Task: estimate the PBEsol result for arsenic atoms randomly occupying aluminum lattice sites in Al (space group Fm-3m) (12.0 per 100 lattice sites).
Answer: minimum As–As nearest-neighbor distance 3.04 Å, d_min(As–Al) 2.57 Å and minimum Al–Al nearest-neighbor distance 2.72 Å